Calculated properties

According to PET-MAD-S 1.6+D3(BJ) (machine-learned potential), CaMgSn2P4 [I-4] has a lowest optical phonon at the zone centre (negative if imaginary) of 89.64 cm⁻¹.

According to GW (G0W0@r²SCAN), Cs2TeO3 [#150] has a calculated band gap of 5.60 eV.

According to SCAN+rVV10, Sn3SbO4F3 [#146] has a calculated band gap of 2.82 eV.

According to HSE06, CrMo8 [#139] ((001) biaxial strain, ε = -2%) has a density of states within about 0.2 eV of the Fermi level of 0.436 states/eV per atom.

At the EV93 level, AmCl2 [#14] shows a largest spin moment on one atom of 6.901 μB.

According to r²SCAN+D3(BJ), VSe3 [#63] (external pressure of 1 GPa) has a density of states within about 0.2 eV of the Fermi level of 0.376 states/eV per atom.

At the PBEsol+DMFT level, CuAuF6 [#148] shows a largest lasting moment of a d shell in the paramagnet of 0.374 μB and a largest instantaneous moment of a d shell of 0.984 μB.

At the rSCAN level, Ru3Mo2 [#156] shows a calculated band gap of 0.00 eV.

At the PBEsol level, BaSrCa4P2Bi2 [I4mm] shows an elastic constant C13 of 16.92 GPa, an elastic constant C33 of 32.49 GPa, an elastic constant C44 of 8.18 GPa, a Poisson's ratio (Hill average) of 0.284, a longitudinal speed of sound in a polycrystal of 3.430 km/s and a transverse speed of sound in a polycrystal of 1.884 km/s.

At the HSE12s level, Hf5Ti3Ta6 [Pm] shows a density of states within about 0.4 eV of the Fermi level of 0.870 states/eV per atom.

According to rVV10, Ni3PdCo3Fe7 [#99] (+5.4% shear deformation between [001] and [100]) has a density of states within about 0.4 eV of the Fermi level of 1.027 states/eV per atom, a spin polarisation near the Fermi level of -39.95 % and a largest spin moment on one atom of 2.683 μB.

At the PBEsol level, ordered MgS0.25Se0.5Te0.25 [#21] shows a calculated band gap of 2.18 eV.